formula, symmetry, case, method, density of states within about 0.2 eV of the Fermi level [states/eV per atom], spin polarisation near the Fermi level [%], largest spin moment on one atom [μB], energy relative to the unstrained cell [meV/atom], "uniaxial stress, positive in tension [GPa]"
intermetallic LaMnZn2, P4/mmm, uniaxially strained by -1% along [100], DFT-PBEsol, 0.774, -9.72, 3.323, 0.160, -0.289